monoclinic GeTe2O6 (space group P21/c) was studied in r2SCAN, where its energy of formation equals -1.32 eV per atom.